an O vacancy filled by one H in amorphous In-Ga-Zn oxide, In:Ga:Zn atomic ratio 1:3:2 (q = +1, H–Zn = 1.63 and 1.73 Å, nearest O at 2.74 Å from H) was studied in r2SCAN (remark: a learned potential made the glass; this method's wavenumbers just missed their lab check), where its highest harmonic wavenumber of H equals 1504 cm-1 and its Bader charge of H equals -0.41 e.

the gas-phase reaction Ru(acac)2(CO)2 + H2 → RuH(acac)(CO)2 + Hacac (acac: acetylacetonato) was studied in PBE0-D3(BJ) (remark: not checked against measurements), where its reaction enthalpy at 298 K equals 40.6 kJ/mol and its reaction entropy at 298 K and 1 bar equals 92 J/(mol K).

c-C(CHC)CHCHCHCH/Ru(0001) was studied in rev-vdW-DF2 (remark: this method missed its lab check), where its formation energy (against CH4(g) and H2(g)) equals 5.55 eV.

Randomly distributed Si_Ta substitutional defects in cubic tantalum (Im-3m) (N_defects/N_sites = 3.0/100) was studied in r2SCAN on PBEsol geometries, where its density of states at the Fermi level equals 1.1 states/(eV atom).

the first transition state in the aqueous oxidation of the Ge-H bond of Ge(OH)3-H by HO2⁻ (3 further explicit waters, etchant at 1 mol/L, multistep oxidation; at this point: Ge-O forms) was studied in B3LYP-D4/C-PCM, where its Ge-H distance (bond to the leaving group) equals 1.522 Å, its magnitude of the imaginary frequency equals 48 cm-1, its Ge-O distance (forming bond) equals 2.948 Å and its angle between the forming bond and the bond to the leaving group equals 72 degrees.

the reaction TiCl4* + AlCl3* → AlCl4* + TiCl3* on Al-terminated Al3Ti(110) was studied in harmonic transition-state theory on optB88-vdW//rev-vdW-DF2 (remark: the same calculation in rev-vdW-DF2 missed its lab check on barriers; the program warned about an electronic state; close to its periodic image, so may depend on the cell's size; only an estimate, as no saddle converged), where its log10 of the forward rate constant in s⁻¹ (200 °C, per site at unit coverages) equals -0.3, its log10 of the forward rate constant in s⁻¹ (300 °C, per site at unit coverages) equals 2.1, its log10 of the forward rate constant in s⁻¹ (400 °C, per site at unit coverages) equals 3.7 and its log10 of the backward rate constant in s⁻¹ (300 °C, per site at unit coverages) equals 8.0.

Within LC-ωPBE-D3(BJ)/SMD//B3LYP-D4, Si-O scission by HF(aq) in Si(OH)3-OZr(OH)3 (Zr silicate cluster) (3 additional explicit H₂O, etchant at 1 mol L⁻¹, associative reaction path) (remark: this method missed its lab check; the change with temperature is unreliable; the metal has fewer neighbors than in many solids, so may react far more easily than its film; the metal may hold too few waters; forms with a further bridge, which can be much lower, were left out) is found to have a log10 of the Eyring rate per bond in s⁻¹ (80 °C, 1 mol/L of etchant) of 2.7.

Within PBE0-D3(BJ)//ωB97X-D3(BJ), dissociative electron capture by gaseous (CF3CO)2O to give CF3C(O)OC(O)CF2 + F⁻ (parent molecule: trifluoroacetic anhydride) (remark: not checked against measurements) is found to have a thermochemical threshold energy at 0 K of 1.44 eV.

F2/m-HfO2(-111), hydroxylated (terminal OH: 2.3 nm⁻², bridging OH: 2.3 nm⁻², H2O: 2.3 nm⁻²) (molecular adsorption, coverage 0.76 nm⁻²) was studied in rev-vdW-DF2//r2SCAN+rVV10 (remark: not checked against measurements; at best metastable, as a reacted form is lower in r2SCAN+rVV10), where its adsorption energy (negative if bound) equals -0.37 eV.

Within LAK with a full core hole on r2SCAN geometries, an O atom (neighbours Ga at 1.79 Å (which has 4 O), In at 2.05 Å (5 O), Zn at 2.09 Å (5 O)) in amorphous InGaZnO4 (defect-free, quenched sample 1, 1 eV broadening, energy scale calibrated to ZnO's measured peak) (remark: not checked against measurements; a learned potential made the glass) is found to have a peak cross-section of the O K-edge absorption (1st of 4 peaks) of 0.92 Mb, a peak cross-section of the O K-edge absorption (2nd of 4 peaks) of 0.63 Mb, a peak cross-section of the O K-edge absorption (3rd of 4 peaks) of 0.67 Mb and a peak cross-section of the O K-edge absorption (4th of 4 peaks) of 0.38 Mb.

Within HSE06, interstitial Na in cubic Sc2O3 (Ia-3) (remark: a lower state may be missing; the carriers may be the host's own; this method missed its lab check on levels) is found to have a zero phonon line (hole capture at charge 0) of 5.11 eV, a relaxation energy (hole capture at charge 0) of 1.11 eV, a mean phonon energy (hole capture at charge 0) of 61 meV, a lower bound on the Huang Rhys factor (hole capture at charge 0) of 18.1, a classical barrier to nonradiative capture (hole capture at charge 0) of 3.62 eV and an emission peak if radiative (hole capture at charge 0) of 4.00 eV.

tetragonal In3Zr (I4/mmm) (at the r2SCAN equilibrium geometry) was studied in r2SCAN + spin-orbit coupling, where its mean Fermi velocity equals 7.65 ×10⁵ m/s.